Computed values

Formula  Space group  Method  Remark  net spin moment [Bohr magnetons per atom]
K2MnCl4Br2  I4/mmm  r2SCAN+rVV10  -  0.3
Ca2LaRuO6  P-1  mBJ  not the ground state  0.3
Ti2Nb3N5  P-6m2  mBEEF  -  0.2
FeCo4Mn  P3m1  r2SCAN meta-GGA  -  2.2